Compound; System; Theory; Remark; Atom-projected weight of Nb at the conduction band edge EC [%]; CB edge exchange splitting (minority spin minus majority spin) [eV]
HfS2(P-3m1):Nb_Hf 2.08%, 3.1×10²⁰ cm⁻³; bulk layered crystal, periodic array of neutral dopants, at the undoped r2SCAN+rVV10 lattice, site symmetry 2/m, no spin-orbit coupling; TASK on r²SCAN+rVV10 geometries; "not checked against measurements; another form is close in energy, and other methods may prefer it"; 6.6; -0.057